Calculated properties

At the PBEsol-1/2 level, AgPt₂Se₃ [P3̄m1, no. 164] shows an excess of the least direct gap over the band gap in PBEsol-1/2 of 0.13 eV.